Calculated properties

ZnSO4 (space group Cmcm) / DFT-r2SCAN / formation energy per atom: -1.6 eV per atom; vs experimental value: ZnSO4 (orthorhombic, Pnma): formation enthalpy = -978.2 kJ/mol (298 K)
β-AuSe / DFT-r2SCAN / main component Vzz of the EFG tensor at Se: 37.7 ×10²¹ V/m² / EFG asymmetry parameter η at the Se site: 0.25
CaLa2Ag2 (space group P4/mbm) / DFT-r2SCAN / main component Vzz of the EFG tensor at Ca: 1.26 ×10²¹ V/m² / EFG asymmetry parameter η at the Ca site: 0.00 / magnitude of the Ca quadrupole coupling constant: 1.24 MHz / highest ν_NQR(Ca): 0.266 MHz / main component Vzz of the EFG tensor at La: -3.41 ×10²¹ V/m² / EFG asymmetry parameter η at the La site: 0.21
YNi2Zn10 (space group Fmmm) / DFT-r2SCAN / ρλ product along the least favorable axis: 15.1 ×10⁻¹⁶ Ω m²
Zn4AsNBr2 (space group I-4) / DFT-r2SCAN / electron density-of-states effective mass: 0.17 m0 / effective density of states in the conduction band at 300 K: 1.8e+18 per cm³ / splitting between the lowest and second-lowest conduction bands: 1.51 eV / mh*: 0.89 m0 / valence band DOS mass: 3.9 m0 / effective density of states for holes at T = 300 K: 2e+20 per cm³
Mg4Pt3Au (space group R-3m) / DFT-r2SCAN / average volume of magnesium atoms by Bader partitioning: 5.2 Å^3 / average volume of platinum atoms by Bader partitioning: 27.0 Å^3 / average volume of gold atoms by Bader partitioning: 26.0 Å^3
Mg3CoBr8 (space group R-3m) / r2SCAN+U+rVV10 / average Bader charge of Mg: 1.71 e / average Bader charge of Co: 1.14 e / average Bader charge of Br: -0.78 e
ScFe2Pd8 (space group C2/m) / DFT-r2SCAN / Sc 3d partial density of states at the Fermi level per eV per Sc atom: 0.35 / Fe 3d partial density of states at the Fermi level per eV per Fe atom: 0.86 / Pd 4d partial density of states at the Fermi level per eV per Pd atom: 0.24
Ni2PdO4 (space group Cmmm) / r2SCAN+U / stiffness coefficient c11: 193 GPa / stiffness coefficient c12: 87.9 GPa / stiffness coefficient c13: 98.2 GPa / stiffness coefficient c22: 253 GPa / stiffness coefficient c23: 90.9 GPa / stiffness coefficient c33: 325 GPa
Cs4Bi2CuCl12 (space group C2/m) / r2SCAN+rVV10 shifted to the HSE06 gap / theoretical blueshift of the absorption onset from the bandgap: 0.03 eV / direct absorption onset at α = 10 μm⁻¹: 2.02 eV / direct contribution to the absorption coefficient at 589 nm: 13 per μm / ideal PCE at 0.5 μm absorber thickness (direct transitions only): 23.2 %
Y2CoPtAl4 (space group Amm2) / DFT-r2SCAN / stiffness coefficient c11: 162 GPa / stiffness coefficient c12: 91.9 GPa / stiffness coefficient c13: 57.4 GPa / stiffness coefficient c22: 185 GPa / stiffness coefficient c23: 66.7 GPa / stiffness coefficient c33: 138 GPa
Ni5Rh2Pd2 (space group P-1) / DFT-r2SCAN / ρλ product along the least favorable axis: 9.49 ×10⁻¹⁶ Ω m² / spin polarization of the current: 37 %
GaSiSe3 (space group C2/m) / r2SCAN+rVV10 / V/N: 24 Å³/atom
Y3ScS4 (space group Cmmm) / DFT-r2SCAN / Sc–S nearest-neighbor distance: 2.67 Å / Y–S nearest-neighbor distance: 2.73 Å
CrFePd6 (space group P4/mmm) / DFT-r2SCAN / incompressibility: 173 GPa
WPt3 (space group Pmmn) / DFT-r2SCAN / unscreened free-carrier plasma energy ħω_p: 3.91 eV / smallest eigenvalue of the unscreened plasma frequency tensor: 2.10 eV / fraction of incident sunlight absorbed by an opaque specimen: 39 % / T_lum (film thickness 10 nm): 10 % / width of the hyperbolic frequency range: 0.08 eV / avg. Im ε_inter for λ from 800 to 2500 nm: 37